With r²SCAN ΔSCF on r²SCAN+rVV10 geometries, we obtain for a surface Rh atom (bonded to 9 Rh, and to S of the adsorbate; 0.1 Å above the adsorbate-free surface's top heavy atom) beside intact adsorbed thiophene on bare Rh(111) (coverage 1.01 per nm²) (remark: its lab check passed, but had no case like this; at best metastable, as a reacted form is lower) a Rh 3d5/2 core-level binding energy relative to EF (calibrated against one experimental peak) of 307.13 eV, a Rh 3d5/2 binding energy shift relative to the substrate peak of -0.09 eV, an initial-state component of the Rh 3d5/2 binding energy shift with respect to the substrate line of -0.34 eV and a Rh 3d5/2 final-state shift vs. the substrate line of 0.25 eV.